Simulation summary

compound; space group; system; functional; remark; result
bare Pnma-NiSi(010) (shortest cell edge along b); -; "surface Ni atom (bonded to 4 Si, and to C and Mo of the adsorbate; 0.1 Å above the adsorbate-free surface's top heavy atom) beside intact adsorbed Mo(CO)6, areal coverage of 0.89 per square nanometer"; r2SCAN ΔSCF on r2SCAN+rVV10 geometries; "its lab check passed, but had no case like this; the thin slab distorts; the surface is metastable, as it has a lower form; its calibration, in a metal, may not carry over; at best metastable, as a reacted form is lower; a bond of the surface opens"; Ni 2p3/2 binding energy (referenced to the Fermi level, calibrated to one measured line) 853.16 eV
relaxed-Si0.75Ge0.25(001)/SiO2 heterostructure; -; "Ge atom (bonded to 3 Si at 2.42 to 2.43 Å and 1 Ge at 2.47 Å; 2.3 Å into the Si0.75Ge0.25 from the interface) in a stack"; PBEsol ΔSCF on HSE06 geometries; "atoms' shifts narrowly missed their lab check; one small model of the interface; the alloy is an ordered stand-in"; "Ge 2p binding energy shift relative to the average inside the Si0.75Ge0.25 layer 0.03 eV; initial-state Ge 2p binding-energy shift with respect to the average line position in the Si0.75Ge0.25 interior -0.03 eV; final-state part of the Ge 2p CLS (vs. Si0.75Ge0.25 interior mean) 0.06 eV"
α-quartz silica; P3221, no. 154; complex formed by phosphorus at the silicon position and carbon at the oxygen position (P_Si–C_O), charge +1, spin 1, about C1 symmetry, nucleus: O with 2 Si at 1.61 to 1.62 Å, 2.7 Å from the atom with the most spin; HSE06; -; spin-up minus spin-down p occupation in the atom's PAW sphere 0.025 electrons
AlMo3; Pm-3n, no. 223; copper at the molybdenum position (Cu_Mo); PBEsol + defect scattering theory; not checked against measurements; dρ_0/dc (c → 0) 57.9 μΩ cm per at.%
the gas-phase ligand exchange SnCl4 + Al(C2H5)3 → Sn(C2H5)Cl3 + Al(C2H5)2Cl; -; -; ωB97X-D3(BJ); -; "reaction entropy change ΔS at 298 K and a pressure of 1 bar 18.9 J/(mol K); zero-point energy correction to the reaction enthalpy 4.7 kJ/mol"
Y5Ir2; C2/c; r2SCAN structure, axes b < c < a; LAK + Boltzmann transport with a constant mean free path; the same calculation in r2SCAN missed its lab check; "apparent carrier density 1/(e·abs(⟨RH⟩)) at 295 K 2.00 ×10²² cm⁻³; μH/λ at 295 K (mean free path λ in nm) 0.928 cm²/(V s)"
isolated system of one neutral rubidium atom and one neutral palladium atom; -; energies in the center-of-mass system, collision at zero impact parameter, lowest state found; scalar-relativistic PBE0; not checked against measurements; "closest-approach distance at 1 eV 1.959 Å; closest-approach distance at 3 eV 1.829 Å; closest-approach distance at 10 eV 1.624 Å; closest-approach distance at 30 eV 1.399 Å; closest-approach distance at 100 eV 1.137 Å; closest-approach distance at 300 eV 0.908 Å"
an O vacancy near the interface of amorphous Al2O3 on bixbyite In2O3(001); -; 0.0 Å into the bixbyite In2O3 from interface 1; r2SCAN; "one site in one model; a metastable level in HSE06; the same calculation in HSE06 missed its lab check"; +1/0 thermodynamic transition level with respect to the VBM of bixbyite In2O3 1.20 eV
amorphous MoO3 with 4.1 OH per nm² (a model of molybdenum's native oxide); -; "reaction SiMe2(NMe2)2 → SiC6H18N2(H)* (in which the surface's O-H bond parts, with what it took from the surface in brackets; SiMe2(NMe2)2 = bis(dimethylamino)dimethylsilane), 1.46 nm² cell, gas at 10 Pa"; transition-state theory on rev-vdW-DF2//r2SCAN+rVV10; "this method missed its lab check on sticking probabilities; an electron probably moves on adsorption; no saddle was found; one patch of a glass that a learned potential made; the adsorbed molecule is an ion"; log10 of the site-normalised forward rate (s⁻¹) at 250 °C, reverse step neglected 4.3
gaseous MoCp(NH2)⁺; -; quartet, cation of: amido(cyclopentadienyl)molybdenum; ωB97X-D3(BJ); -; zero-point energy 3.001 eV
CHCHO* → C2H2* + O* on Cu(111); -; -; optB88-vdW//rev-vdW-DF2; the same calculation in rev-vdW-DF2 missed its lab check; activation barrier relative to the adsorbed reactant 1.66 eV
Si; Fd-3m; B on Si's site at the intrinsic stacking fault on (111), charge 0, with its carrier, as in a heavily doped crystal; r2SCAN (VASP); -; "boron Bader net charge at the nearest site to the fault plane -1.1 e; minimum B–Si separation for the site nearest the fault plane 2.088 Å; off-center displacement of B at the site closest to the fault plane 0.00 Å; net atomic charge of B from Bader analysis, far from the fault -1.2 e; shortest nearest-neighbour distance d(B–Si) at a site remote from the fault 2.077 Å; off-site shift Δr(B) at a site remote from the fault 0.00 Å"
HfO2 (polar orthorhombic, No. 29) doped with Nb on 12.5% of cation sites and N on 6.25% of anion sites; -; zero external stress, random alloy modelled by one Hf28Nb4O60N4 SQS; HSE06 on r2SCAN+rVV10 geometries; not checked against measurements; theoretical E_gap (counting any defect levels) 3.9 eV
amorphous 2:3:1 indium-gallium-zinc oxide; -; Ga atom (bonded to 5 O at 1.85 to 1.99 Å), defect-free quenched configuration #2; r2SCAN; "such values missed their lab check; a learned potential made the glass"; "⁷¹Ga QCC (C_Q) -6.7 MHz; EFG asymmetry parameter η 0.56"
underdense amorphous InGaZnO4 of density 5.24 g/cm³; -; "Ga atom (neighbours O at 1.83, 1.85 and 1.93 Å; H at 1.57 Å; nearest metal Ga at 2.99 Å; 1.57 Å from the defect) at an O vacancy holding two H (charge 0; as two H on metals; the missing O was bonded to 2 Ga and 1 Zn; nearest metals Zn at 1.7 Å, Ga at 2.0 Å, Ga at 2.7 Å, Zn at 2.8 Å and Zn at 3.5 Å)"; HSE06 ΔSCF on r2SCAN geometries; "not checked against measurements; a learned potential made the glass; includes a lasting rearrangement of the glass"; Ga 2p core-level binding energy shift relative to the Ga average in the defect-free film 0.24 eV
one Y atom on defect-free freestanding single-layer 1H-WS2; -; at the saddle point for penetration through the sheet; r2SCAN+rVV10; -; "perpendicular distance from the mid-plane of the sheet 0.00 Å; electrons lost by Y according to Bader charge analysis 1.52 e; Y magnetic moment (Hirshfeld) 0.14 μ_B; M_tot 1 μ_B; nearest-neighbour Y–W distance 2.46 Å; nearest-neighbour Y–S distance 2.47 Å"
gaseous Ru(O)H⁻; -; triplet, anion of: hydridooxoruthenium; ωB97M-V//ωB97X-D3(BJ); "the singlet is spin-contaminated, so the true gap is probably about twice this; a ground state's spin is unsure"; relative electronic energy of the singlet (triplet = 0) 0.18 eV
wurtzite AlN; P63mc; Cd on Al's site, charge -1, no free-carrier scattering, 1e20 defects/cm³; HSE06 (partly with r2SCAN force constants) + T-matrix and Boltzmann transport; "the same calculation in r2SCAN missed its lab check on dopants that give free carriers; the defect's scattering is probably a little low; from a small supercell, whose images affect the defect strongly"; "phonon thermal conductivity normal to the c-axis at room temperature 131 W/m·K; lattice thermal conductivity along the c axis at room temperature 132 W/m·K"
amorphous 1:3:6 indium-gallium-zinc oxide; -; "O atom (neighbours Ga at 1.79 Å (which has 4 O), Zn at 1.89 Å (4 O), Zn at 1.92 Å (3 O); 2.54 Å from the defect) at interstitial H (charge -1; as H on metal; nearest metals Zn at 1.7 Å, Zn at 1.7 Å, Ga at 2.6 Å, Zn at 2.7 Å and Ga at 3.0 Å)"; HSE06 on r2SCAN geometries; "such values missed their lab check; a learned potential made the glass; usually not the lowest form at this charge"; "¹⁷O quadrupolar coupling constant C_Q 3.97 MHz; EFG asymmetry parameter η 0.69"
XeF2 adsorbed on amorphous Al2O3 with 7.2 F per nm²; -; molecularly adsorbed at 0.90 per nm²; RPBE-D3//r2SCAN+rVV10; "not checked against measurements; one small patch, and a learned potential made the glass; the surface is metastable, as it has a lower form; at best metastable, as a reacted form is lower in r2SCAN+rVV10"; electronic adsorption energy ΔE_ads, exothermic negative -1.06 eV
gas-phase dissociation GaBr3(SMe2) → GaBr3 + Me2S; -; -; r2SCAN-D4//ωB97X-D3(BJ); not checked against measurements; D_0 1.15 eV
amorphous 4:2:3 indium-gallium-zinc oxide; -; "O atom (bonded to 2 In and 2 Zn; 3.29 Å from the defect) at interstitial H (charge +1; as a hydroxyl; nearest metals Zn at 2.4 Å, In at 2.4 Å, In at 2.7 Å, In at 2.8 Å and In at 3.0 Å)"; LAK on r2SCAN geometries; "such values missed their lab check; a learned potential made the glass"; ¹⁷O quadrupolar coupling constant C_Q -1.72 MHz
gas-phase dissociation GeH2(CF3)⁺ → GeH2⁺ (as loosely held pieces) + CF3; -; -; ωB97M-V//ωB97X-D3(BJ); not checked against measurements; E_diss at 0 K 2.46 eV
Al(N(CH3)2)2(EtCp) adsorbed on Al/Co-terminated CoAl(110); -; -; detailed balance with unit sticking on rev-vdW-DF2; this method missed its lab check on binding energies; "desorption rate constant at 200 °C, log10(k/s⁻¹) -14.5; desorption rate constant at 300 °C, log10(k/s⁻¹) -8.2; desorption rate constant at 400 °C, log10(k/s⁻¹) -3.8"